{"compound": "Hf4C3N", "space_group": "Pm-3m, No. 221", "method": "DFT (PBEsol)", "remark": "doubtful: it includes the strain energy of another functional's geometry", "ΔH_mix relative to HfC (Fm-3m) and HfN (Fm-3m) [meV atom⁻¹]": -53.28}
{"compound": "Hf4CN3", "space_group": "Pm-3m, No. 221", "method": "DFT (PBE)", "remark": "doubtful: it includes the strain energy of another functional's geometry", "ΔH_mix relative to HfC (Fm-3m) and HfN (Fm-3m) [meV atom⁻¹]": -48.41}